When GaRbBr3 (P21/c, no. 14) is calculated with r²SCAN+rVV10, the frequency of the highest optical mode at q = 0 neglecting LO–TO splitting is 314 cm^-1, the position of the strongest Raman peak between 120 and 400 cm⁻¹ is 166 cm^-1, the scattering efficiency S of the strongest band at Raman shifts from 120 to 400 cm⁻¹ is 342.1 10⁻⁹ per cm and steradian, the Raman efficiency summed over all non-longitudinal modes between 120 and 400 cm⁻¹ is 384.7 10⁻⁹ per cm and steradian and the Raman area ratio A_peak/A_total (strongest peak within 120–400 cm⁻¹ over full spectrum) is 40 %.
We ran r2SCAN on ordered Na0.25Li0.75I (Pca21, no. 29) and found that its electronic contribution to the dielectric constant is 2.93.